First-principles data

Compound	System	Functional	Remark	Defect-induced initial-state Ti 2p core-level shift for one atom 2.6 Å from the defect center [eV]	Defect-induced initial-state O 1s core-level shift for one atom 2.6 Å from the defect center [eV]	Defect-induced initial-state Hf 4f core-level shift for one atom 2.7 Å from the defect center [eV]	Defect-induced initial-state O 1s core-level shift for one atom 2.7 Å from the defect center [eV]	Defect-induced initial-state Zr 3d core-level shift for one atom 3.1 Å from the defect center [eV]	Defect-induced initial-state O 1s core-level shift for one atom 3.1 Å from the defect center [eV]
TiN(111)/o-Hf0.5Zr0.5O2/TiN(111) capacitor with 5.6 excess O atoms/nm²	interstitial F (2.4 Å into the orthorhombic Hf0.5Zr0.5O2 from the electrode's outer plane that the polarization points towards; nearest its centre are F at 0.0 Å, Hf at 2.1 Å and Hf at 2.1 Å) in a stack	PBEsol on r2SCAN geometries	atoms' shifts narrowly missed their lab check; one small model of the interface; the oxide has a head-to-head domain wall	-0.08	-0.10	0.09	0.01	0.09	0.01